| crystal | space group | functional | remark | result | experiment |
|---|---|---|---|---|---|
| Tl4YCl7 | C2/m, No. 12 | r²SCAN+rVV10 | - | mean Tl Bader volume 31.7 Å^3; mean Y Bader volume 13.6 Å^3; mean Cl Bader volume 31.8 Å^3 | - |
| La5Sb4S | Immm, No. 71 | r²SCAN+rVV10 | - | interband imaginary permittivity ε″ at 0.5 eV 3.2; interband imaginary permittivity ε″ at 0.75 eV 1.2; interband imaginary permittivity ε″ at 1 eV 1.4; interband imaginary permittivity ε″ at 1.25 eV 3.8; interband imaginary permittivity ε″ at 1.5 eV 7.7; interband imaginary permittivity ε″ at 2 eV 8.3 | - |
| CCl2F2 | Fdd2, No. 43 | r²SCAN with spin–orbit coupling | - | magnitude of the valence-band spin splitting 5 meV; spin splitting ΔCB 0.00 meV | - |
| NaTmP2O7 | C2 | r2SCAN meta-GGA | 4f levels left out | energy above the ground-state hull 18 meV/atom; volumetric mass density 4.36 g cm⁻³ | - |
| TiMnRu2 | P4/mmm | r2SCAN meta-GGA | - | real permittivity ε′ at 633 nm 17; ε″(633 nm) 30 | - |
| ZnMnF4 | P21/c, No. 14 | r²SCAN+U | - | AFM–PM transition temperature TN 22 K; magnetic transition temperature (MFA) 36 K; Curie–Weiss temperature -35 K; magnon bandwidth W 3.8 meV; spin-wave velocity along the fastest direction 1.6 km s⁻¹; minimum spin-wave velocity 0.67 km s⁻¹ | Mn0.5Zn0.5F2 (alloy, P42/mnm): Néel temperature 21 K (single crystal, neutron scattering); Mn0.5Zn0.5F2 (alloy, rutile, P42/mnm): Curie-Weiss temperature -49.5 K (Curie-Weiss fit 76-295 K, magnetic susceptibility) |
| La2Mg15Ag2 | R-3m, No. 166 | r2SCAN meta-GGA | - | partial DOS of La 5d states at EF per eV and La atom 1.59; partial DOS of La 4f states at EF per eV and La atom 0.11; partial DOS of Ag 4d states at EF per eV and Ag atom 0.028 | - |
| CuZn2Ga8 | P4/mmm, No. 123 | r2SCAN meta-GGA | - | absorption cross section per particle volume (C_abs/V) for a small sphere immersed in water, 400 to 700 nm 3.2 μm²/μm³; absorption cross section per particle volume (C_abs/V) for a small sphere immersed in water, 700 to 1350 nm 0.98 μm²/μm³ | - |
| Sr2BiGaO5 | Cmc21, No. 36 | r2SCAN meta-GGA | - | electron DOS effective mass 0.78 m_0; effective density of states in the conduction band at 300 K 1.7e+19 cm^-3; spacing of the two lowest CBs 0.40 eV; effective mass of holes 4.1 m_0; hole DOS mass mdh 7.9 m_0; 300 K effective density of valence-band states NV 5.6e+20 cm^-3 | - |
| CsTlSe4 | Cm, No. 8 | r²SCAN+rVV10 | - | energy offset between the first and second valence bands 0.24 eV | - |
| SrCaAuBi | F-43m, No. 216 | r²SCAN+rVV10 | - | n(Au 5d) per atom summed over filled states 9.9; DOS-weighted average of E − E_VBM over occupied Au 5d states -4.18 eV; n(Bi 6s) per atom summed over filled states 1.8; DOS-weighted average of E − E_VBM over occupied Bi 6s states -10.73 eV; n(Bi 6p) per atom summed over filled states 4.7; DOS-weighted average of E − E_VBM over occupied Bi 6p states -2.06 eV | - |
| Rb3SrCe2S6 | C2/m, No. 12 | r²SCAN+rVV10 | - | bare plasma frequency ωpl 0.12 eV; root-mean-square Fermi velocity 0.10 ×10⁵ m/s; bulk resistivity × electron mean free path 412 ×10⁻¹⁶ Ω m²; minimum unscreened plasma frequency 0.01 eV; largest intraband plasma frequency 0.18 eV; best-axis ρλ 185 ×10⁻¹⁶ Ω m² | - |